Crystal	System	Theory	Remark	Result
Ge on Si's site near the interface of SiO2 on Si0.75Ge0.25(001) strained to Si	at a depth of 5.8 Å in amorphous SiO2 from interface 1, 4-fold coordinated by O	DFT-HSE06	one site in one model	net spin polarization N↑ − N↓ in charge state 0 0.00 μ_B; shortest bond distance from the Ge atom, to a neighbouring O, charge state 0 1.725 Å; intrinsic atomic orbital charge, Ge atom, q = 0 1.72 e
W vacancy near the interface of amorphous HfO2 on monolayer WSe2	depth 3.2 Å in the WSe2 monolayer from interface 2, 6 Se neighbours	HSE06+D3(BJ)	one site in one model; the carrier is trapped on other atoms nearby	net spin polarization N↑ − N↓ in charge state -3 3 μ_B; closest Se–Se distance across the vacancy at charge -3 3.19 Å; largest Hirshfeld-projected spin on any one atom, an W atom, charge state -3 0.44 μ_B
isolated Cl atom on unsupported monolayer WSe2 (1H phase) with one upper-surface Se vacancy	from-above landing site	HSE06-D3(BJ) on r2SCAN+rVV10 geometries	-	net spin magnetic moment μs 1 μ_B; largest opposing on-site moment, absolute value inside the PAW augmentation sphere 0.14 μ_B; largest magnitude among the atomic moments, PAW sphere 0.42 μ_B; computed electronic bandgap at the Gamma point (periodic sheet, 80 atoms) 0.52 eV
interstitial O near the SiO2/4H-SiC interfaces on both polar faces	0.4 Å into the amorphous SiO2 from interface 2, the C face, (000-1), of 4H-SiC against SiO2, bonded to 1 C + 1 Si at charge +1, bonded to 3 Si at charge -2	DFT-HSE06	one site in one model	net spin polarization N↑ − N↓ in charge state 0 0.00 μ_B; shortest bond distance from the O atom, to a neighbouring C, charge state 0 1.439 Å; intrinsic atomic orbital charge, O atom, q = 0 -0.68 e
near-interface N_O in an a-HfO2/a-InGa3Zn2O8 stack	d = 2.3 Å from interface 1 into a-InGa3Zn2O8, first shell 2 Ga / 1 In	DFT-HSE06	one site in one model	net spin polarization N↑ − N↓ in charge state +2 1 μ_B; shortest bond distance from the N atom, to a neighbouring O, charge state +2 1.326 Å; intrinsic atomic orbital charge, N atom, q = +2 -0.27 e; largest Hirshfeld-projected spin on any one atom, an N atom, charge state +2 0.64 μ_B
one N atom on free-standing graphene with a divacancy whose 4 rim atoms are replaced by O	saddle-point configuration for penetration	HSE06-D3(BJ) on r2SCAN+rVV10 geometries	bonds of the sheet break open; the spin state depends on the k-mesh	net spin magnetic moment μs 1 μ_B
H_i near the a-Al2O3/1L-MoS2 interface	0.4 Å into monolayer MoS2 from interface 2, bonded to 1 O in charge state +1 and to 1 Al in charge state -1	HSE06+D3(BJ)	one site in one model; its depth differs with its charge	net spin polarization N↑ − N↓ in charge state -1 0.00 μ_B; shortest bond distance from the H atom, to a neighbouring Al, charge state -1 1.580 Å; intrinsic atomic orbital charge, H atom, q = -1 -0.26 e
N on O's site near the interface of SiO2 on Si(001)	0.3 Å into the Si from interface 2, Si coordination 2	DFT-HSE06	one site in one model	net spin polarization N↑ − N↓ in charge state 0 1 μ_B; shortest bond distance from the N atom, to a neighbouring Si, charge state 0 1.640 Å; intrinsic atomic orbital charge, N atom, q = 0 -1.02 e; largest Hirshfeld-projected spin on any one atom, an N atom, charge state 0 0.28 μ_B
V_O–H complex near the o-Hf0.5Zr0.5O2(100)/a-SiO2 interface	within non-crystalline SiO2, 0.6 Å from interface no. 1	DFT-HSE06	one site in one model	net spin polarization N↑ − N↓ in charge state +1 0.00 μ_B; shortest bond distance from the H atom, to a neighbouring Si, charge state +1 1.468 Å; intrinsic atomic orbital charge, H atom, q = +1 -0.20 e
interstitial O near the interface of SiO2 on Si0.5Ge0.5(001) strained to Si	0.8 Å into the Si0.5Ge0.5 from interface 2, bonded to 2 Si at charge 0, bonded to 2 Si at charge -2	DFT-HSE06	one site in one model; its rebonding leaves an atom further out short of a bond; its depth differs with its charge	net spin polarization N↑ − N↓ in charge state -2 0.00 μ_B; shortest bond distance from the O atom, to a neighbouring Si, charge state -2 1.676 Å; intrinsic atomic orbital charge, O atom, q = -2 -0.95 e
Si_2O≡Si• dangling bond with added OH, near the HfSiO4/Si(001) interface	0.7 Å below the upper HfSiO4/Si(001) interface (interface 1), in the Si	DFT-HSE06	one site in one model	net spin polarization N↑ − N↓ in charge state 0 0.00 μ_B
As-site vacancy near the interface of Al2O3 atop As-terminated In0.5Ga0.5As(001)	interface 1, upper (001) surface of In0.5Ga0.5As, As-terminated, adjoining Al2O3: site 9.7 Å within In0.5Ga0.5As, bonded to 2 Ga + 2 In	DFT-HSE06	one site in one model; the defect moves or rebonds away from this site	net spin polarization N↑ − N↓ in charge state -3 0.00 μ_B; min. Ga-In distance across vacancy (charge state -3) 2.68 Å